Computed values

r2SCAN with HSE06 band edges predicts that Lu on Ga2AsP(110) (remark: this method failed a lab check: a barrier's change between two contacts on one III–V crystal; this method failed a lab check: a barrier's change between two nitrides or other such compounds on Si or Ge) has a φ<sub>Bn</sub> of 1.13 eV and a φ<sub>Bp</sub> of 0.676 eV.
r2SCAN+rVV10 with HSE06 band edges gives C2/m Ni3Sn4(20-1) on P63/mmc ScAl3C3(0001) (remark: this method failed a lab check: a barrier's change between two metals on one substrate) a φ<sub>Bn</sub> of 0.321 eV and a φ<sub>Bp</sub> of 0.409 eV.
r2SCAN+rVV10 with HSE06 band edges predicts that the HoAs (100) [Fm-3m]/ZnSe<sub>2</sub> (100) [Pa-3] interface, fit 2 (remark: this method failed a lab check: a barrier's change between two metals on one substrate; 4f levels left out) has a φ<sub>Bn</sub> of 0.892 eV and a φ<sub>Bp</sub> of 0.761 eV.
r2SCAN+rVV10 with HSE06 band edges predicts that a VSe<sub>2</sub> contact to 1L-SnO (remark: this method failed a lab check: a barrier's change between two contacts, against spectra) has a φ<sub>Bn</sub> of 2.72 eV and a φ<sub>Bp</sub> of 1.27 eV.
r2SCAN+rVV10 with HSE06 band edges gives the TaS<sub>2</sub> (0001) [P6<sub>3</sub>/mmc]/Zn<sub>2</sub>V<sub>2</sub>O<sub>7</sub> (110) [C2/m] interface (remark: this method failed a lab check: a barrier's change between two metals on one substrate) a φ<sub>Bn</sub> of 1.10 eV and a φ<sub>Bp</sub> of 2.35 eV.
r2SCAN+rVV10 with HSE06 band edges predicts that a Bi (0001) contact to 1L-ZrS<sub>3</sub> (remark: this method failed a lab check: a barrier's change between two contacts, against spectra) has a φ<sub>Bn</sub> of 0.111 eV and a φ<sub>Bp</sub> of 1.91 eV.
r2SCAN with HSE06 band edges gives Ta<sub>5</sub>Si<sub>3</sub> on top of Ge (001) a φ<sub>Bn</sub> of 0.579 eV and a φ<sub>Bp</sub> of 0.0741 eV.
r2SCAN+rVV10 with HSE06 band edges predicts that a Co (0001) contact to 1L-InSe (remark: this method failed a lab check: a barrier's change between two contacts, against spectra) has a φ<sub>Bn</sub> of 0.289 eV and a φ<sub>Bp</sub> of 2.12 eV.
r2SCAN+rVV10 with HSE06 band edges predicts that the NiSb (10-10) [P6<sub>3</sub>/mmc]/Mg<sub>3</sub>Nb<sub>6</sub>O<sub>11</sub> (11-20) [P-3m1] interface (remark: this method failed a lab check: a barrier's change between two metals on one substrate) has a φ<sub>Bn</sub> of 0.590 eV and a φ<sub>Bp</sub> of 0.591 eV.
r2SCAN+rVV10 with HSE06 band edges predicts that R32 Ni3S2(10-11) on I41/a BaWO4(001) (remark: this method failed a lab check: a barrier's change between two metals on one substrate) has a φ<sub>Bn</sub> of 2.09 eV and a φ<sub>Bp</sub> of 4.13 eV.
r2SCAN+rVV10 with HSE06 band edges gives Fm-3m Ag(100) on P21/c Ba3P14(011) (remark: this method failed a lab check: a barrier's change between two metals on one substrate) a φ<sub>Bn</sub> of 0.797 eV and a φ<sub>Bp</sub> of 1.64 eV.
r2SCAN+rVV10 with HSE06 band edges predicts that Pm-3m RuAl(110) on Ia-3 Gd2O3(110) (remark: this method failed a lab check: a barrier's change between two metals on one substrate; 4f levels left out) has a φ<sub>Bn</sub> of 1.95 eV and a φ<sub>Bp</sub> of 3.44 eV.
r2SCAN+rVV10 with HSE06 band edges gives Na (110) on top of Sr<sub>2</sub>TiO<sub>4</sub> (001) (K2NiF4 type) a φ<sub>Bn</sub> of 0.246 eV.
r2SCAN+rVV10 with HSE06 band edges predicts that the LaSb (100) [Fm-3m]/ZrO<sub>2</sub> (100) [Pca2<sub>1</sub>] interface (remark: this method failed a lab check: a barrier's change between two metals on one substrate) has a φ<sub>Bn</sub> of 1.27 eV and a φ<sub>Bp</sub> of 4.23 eV.
r2SCAN+rVV10 with HSE06 band edges gives In(101) on MgF2(110) (rutile structure) a φ<sub>Bn</sub> of 2.47 eV.
r2SCAN+rVV10 with HSE06 band edges predicts that a NbS<sub>2</sub> contact to 1L-MoSe<sub>2</sub> (remark: this method failed a lab check: a barrier's change between two contacts, against spectra) has a φ<sub>Bn</sub> of 1.75 eV and a φ<sub>Bp</sub> of 0.0510 eV.
r2SCAN with HSE06 band edges predicts that Gd on GaAs(110) (remark: this method failed a lab check: a barrier's change between two contacts on one III–V crystal; this method failed a lab check: a barrier's change between two nitrides or other such compounds on Si or Ge; 4f levels left out) has a φ<sub>Bn</sub> of 0.482 eV and a φ<sub>Bp</sub> of 0.744 eV. Experiment gives Gd on GaAs a Schottky barrier for electrons of 0.75 eV (film, 1e+16 carriers per cm³, MOCVD-grown GaAs, metal deposited in UHV, I-V).
r2SCAN with HSE06 band edges gives Rh2Si on AlAs(110) (remark: this method failed a lab check: a barrier's change between two contacts on one III–V crystal; this method failed a lab check: a barrier's change between two nitrides or other such compounds on Si or Ge) a φ<sub>Bn</sub> of 0.747 eV and a φ<sub>Bp</sub> of 1.25 eV.
r2SCAN with HSE06 band edges gives Yb3Si5 on CdZnTe2(110) (remark: this method failed a lab check: a barrier's change between two contacts on one III–V crystal; this method failed a lab check: a barrier's change between two nitrides or other such compounds on Si or Ge) a φ<sub>Bn</sub> of 0.275 eV and a φ<sub>Bp</sub> of 1.20 eV.
r2SCAN+rVV10 with HSE06 band edges predicts that the TaO<sub>2</sub> (100) [P4<sub>2</sub>/mnm]/Li<sub>3</sub>P (10-10) [P6<sub>3</sub>/mmc] interface, fit 2 (remark: this method failed a lab check: a barrier's change between two metals on one substrate) has a φ<sub>Bn</sub> of 0.359 eV and a φ<sub>Bp</sub> of 0.926 eV.
r2SCAN with HSE06 band edges gives Ni<sub>2</sub>Si on top of InGaP<sub>2</sub> (110) (remark: this method failed a lab check: a barrier's change between two contacts on one III–V crystal; this method failed a lab check: a barrier's change between two nitrides or other such compounds on Si or Ge) a φ<sub>Bn</sub> of 0.946 eV and a φ<sub>Bp</sub> of 0.787 eV.
r2SCAN+rVV10 with HSE06 band edges predicts that P63/mmc Ho(10-10) on Fm-3m NaCl(100) (remark: this method failed a lab check: a barrier's change between two metals on one substrate; 4f levels left out) has a φ<sub>Bn</sub> of 0.963 eV and a φ<sub>Bp</sub> of 5.72 eV.
r2SCAN+rVV10 with HSE06 band edges predicts that the TiW (111) [Fd-3m] [bcc (111)]/Si<sub>3</sub>N<sub>4</sub> (10-10) [P6<sub>3</sub>/m] interface, fit 2 (remark: this method failed a lab check: a barrier's change between two metals on one substrate) has a φ<sub>Bn</sub> of 2.95 eV and a φ<sub>Bp</sub> of 2.84 eV.
r2SCAN+rVV10 with HSE06 band edges predicts that the Pt<sub>3</sub>Si (10-1) [C2/m]/ZnS (110) [F-43m] interface (remark: this method failed a lab check: a barrier's change between two metals on one substrate) has a φ<sub>Bn</sub> of 1.85 eV and a φ<sub>Bp</sub> of 1.55 eV.
r2SCAN+rVV10 with HSE06 band edges gives Ag(111) on HfO2(110) (polar orthorhombic hafnia structure) a φ<sub>Bn</sub> of 2.95 eV.
r2SCAN with hybrid band edges predicts that amorphous Nb0.6Dy0.4O2.1 on 4H-SiC (remark: a learned potential made the glass; this method failed a lab check: barrier for electrons; 4f levels left out) has a CBO (Nb<sub>0.6</sub>Dy<sub>0.4</sub>O<sub>2.1</sub> − 4H-SiC) of -0.291 eV.
r2SCAN with HSE06 band edges predicts that TaSi<sub>2</sub> on top of Ge (110) has a φ<sub>Bn</sub> of 0.683 eV and a φ<sub>Bp</sub> of -0.0305 eV.
r2SCAN+rVV10 with HSE06 band edges predicts that the TaB<sub>2</sub> (10-11) [P6/mmm]/BaSe (100) [Fm-3m] interface (remark: this method failed a lab check: a barrier's change between two metals on one substrate) has a φ<sub>Bn</sub> of 0.615 eV and a φ<sub>Bp</sub> of 2.05 eV.
r2SCAN+rVV10 with HSE06 band edges gives C2/m Ni3Sn4(20-1) on Pnma CaH2(001) (remark: this method failed a lab check: a barrier's change between two metals on one substrate) a φ<sub>Bn</sub> of 1.54 eV and a φ<sub>Bp</sub> of 2.59 eV.
r2SCAN+rVV10 with HSE06 band edges gives the Pd<sub>3</sub>Te<sub>2</sub> (010) [Cmcm]/CdTe (110) [F-43m] interface (remark: this method failed a lab check: a barrier's change between two metals on one substrate) a φ<sub>Bn</sub> of 0.451 eV and a φ<sub>Bp</sub> of 0.840 eV.
r2SCAN+rVV10 with HSE06 band edges predicts that P63/mmc Tc(10-10) on R-3m KDyS2(10-14) (remark: this method failed a lab check: a barrier's change between two metals on one substrate; 4f levels left out) has a φ<sub>Bn</sub> of 0.753 eV and a φ<sub>Bp</sub> of 2.41 eV.
r2SCAN+rVV10 with HSE06 band edges gives the C (0001) [P6<sub>3</sub>/mmc]/BaTiO<sub>3</sub> (100) [P4mm] interface, fit 2 (remark: this method failed a lab check: a barrier's change between two metals on one substrate) a φ<sub>Bn</sub> of 2.62 eV and a φ<sub>Bp</sub> of 0.661 eV.